Simulation summary

With r²SCAN, we obtain for NbPt12Sn3 [P4/mmm] a bare intraband plasma frequency ħω_p of 2.19 eV, a minimum Drude plasma frequency over polarization directions of 1.69 eV, a lowest plasmon energy ħω_pl of 22.78 eV, a solar absorptance of an opaque sample of 43 %, a visible light transmittance of a 10 nm film of 11 % and a width of the hyperbolic region of 0.00 eV.

With r²SCAN, we obtain for Hf2Ta4C3P3 [C2/c] a calculated Eg (with SOC) of 0.00 eV.

With r²SCAN, we obtain for Y4IrSe2S [Imma] an yttrium 4d density of states at the Fermi energy per eV per yttrium atom of 0.91, an iridium 5d density of states at the Fermi energy per eV per iridium atom of 0.22, a selenium 4p density of states at the Fermi energy per eV per selenium atom of 0.096 and a sulfur 3p density of states at the Fermi energy per eV per sulfur atom of 0.075.

Calculations on Na3Sr3Bi2Sb [P-62m] with r²SCAN+rVV10 yield a shortest Na–Sb distance of 3.15 Å, a shortest Na–Bi distance of 3.23 Å and a shortest Sr–Sb distance of 3.44 Å.

Calculations on Y2NbIr3 [P63/mmc] with r²SCAN yield an optical dielectric constant (real part, 633 nm) of 4.5 and an Im(ε) at 633 nm of 23.

Calculations on LiInThTe3 [Cmcm] with r²SCAN+rVV10 yield an unsigned quadrupole coupling constant (QCC) of In of 59.7 MHz, a highest In NQR frequency of 9.80 MHz, a Th-site Vzz of -7.69 ×10²¹ V/m², an EFG asymmetry parameter η at the Th site of 0.96, an unsigned quadrupole coupling constant (QCC) of Th of 578 MHz and a highest Th NQR frequency of 154 MHz.

With r²SCAN, we obtain for Mg2Zr2Zn [I4/mmm] a C_abs/V of a small sphere in water (400–700 nm) of 15 μm²/μm³ and a C_abs/V of a small sphere in water (700–1350 nm) of 5.0 μm²/μm³.

With r²SCAN, we obtain for GdFe2Si2 [I4/mmm] an average partial charge on gadolinium by Bader partitioning of 1.53 e, an average partial charge on iron by Bader partitioning of 0.05 e and an average partial charge on silicon by Bader partitioning of -0.81 e.

Calculations on Ti2Si [P63/mmc] with r²SCAN yield an ε2^inter(3 eV) of 14 and an ε2^inter(5 eV) of 12.

Calculations on FrKI2 [R-3m] with r²SCAN+rVV10 yield an average partial charge on francium by Bader partitioning of 0.81 e, an average partial charge on potassium by Bader partitioning of 0.83 e and an average partial charge on iodine by Bader partitioning of -0.82 e.

Calculations on S2Br2 [Aea2] with r²SCAN+rVV10 yield an energy spacing of the two uppermost valence bands of 0.00 eV.

With r²SCAN+rVV10, we obtain for Sr2PrPaBi4 [P2/m] a shortest Pa–Bi distance of 3.11 Å, a shortest Pr–Bi distance of 3.25 Å and a shortest Sr–Bi distance of 3.34 Å.